formula, symmetry, method, shear modulus [GPa], Young's modulus [GPa]
ramsdellite manganese dioxide, #62, r2SCAN+U, 84.2, 212
Rb2MoRu3As4, #21, r²SCAN, 15, 39
Zr2TiB6, #191, r²SCAN, 243.9, 551
Ag2HgO2, #92, r2SCAN+rVV10, 16, 44